Within r2SCAN meta-GGA, a tin-for-indium substitution in Pd2InSb (#187) (sublattice concentration 1/8) is found to have a D(E) averaged from about 0.4 eV below to about 0.4 eV above EF of 0.466 states/eV per atom.

Within HSE06 hybrid DFT, a neutral iridium vacancy in IrPdZnSn (#119) (32-site supercell) is found to have a D(E) averaged from about 0.4 eV below to about 0.4 eV above EF of 0.284 states/eV per atom.

A freestanding sheet of rhombohedral As (3-layer-thick film) was studied in r2SCAN+D4, where its energy of cleavage equals 0.4 J/m^2.

Ba2TiSnS6 (#99) was studied in HSE06 hybrid DFT, where its theoretical band gap equals 0.6 eV.

Within r2SCAN+SOC, a neutral phosphorus vacancy in Hf3P (#63) (Hf-rich case, periodic cell with 24 atoms) (remark: doubtful: it includes the strain energy of another functional's geometry) is found to have an E_f of 1.4 eV.

Within DFT (PBEsol), the (110) surface of MgScIrNi (F-43m) (4.4 Å film) is found to have a surface energy σ of 1.6 J/m^2.

FrRbK2Br3Cl (Pm) was studied in PET-MAD-S 1.6 (machine-learned potential), where its polycrystalline shear wave velocity equals 1.474 km s⁻¹ and its Debye temperature ΘD from the average sound velocity equals 142.5 K.

Within mBJ, Ag2CdSnTe3Se (#8) is found to have an energy at which optical absorption first reaches 10 per micrometre of 1.593 eV, a reflectance (589 nm) of 23.91 %, a RI at 589 nm of 2.715, an imaginary part of the refractive index at 589 nm of 0.687, a RI at 193 nm of 1.770 and an imaginary part of the refractive index at 193 nm of 1.851.

Within HSE06 hybrid DFT, Sn2Se3 (001) (#62) (7.1 Å thick film) (remark: doubtful: it includes the strain energy of another functional's geometry) is found to have a surface energy σ of 0.0 J/m^2.

Within DFT (PBEsol), a scandium-for-germanium substitution (7-fold site) in Pt3Ge2 (#63) (sublattice concentration 1/12) is found to have a D(E) averaged from about 0.4 eV below to about 0.4 eV above EF of 0.387 states/eV per atom.

Within DFT (PBEsol), the (100) surface of RhAg2Zn5 (I4/mmm) (9.8 Å film) is found to have a D(E) averaged from about 0.2 eV below to about 0.2 eV above EF of 0.268 states/eV per atom.

A freestanding sheet of Ta2W2O11 (#166) (2-layer-thick film) was studied in HSE06+D3(BJ), where its theoretical band gap equals 4.3 eV.

Within HSE06 hybrid DFT, Cr3Fe3GeAs2 (#189) is found to have a magnetic moment per atom of 1.9 Bohr magnetons per atom.

Within r2SCAN meta-GGA, a neutral zirconium self-interstitial in Hf2ZrRh (#123) (32-atom supercell, referenced to the pure elements) is found to have an E_f of 3.7 eV.

Within HSE06 hybrid DFT, a neutral Co-on-Se antisite (next to 1 Co and 3 Cr) in InCr4CoSe8 (F-43m) (28-atom cell) (remark: doubtful) is found to have a total magnetic moment per cell of 18.89 μ_B and a maximum local spin moment of 3.447 μ_B.

GaGe2Bi (#122) was studied in DFT (PBEsol), where its bulk modulus K equals 51 GPa.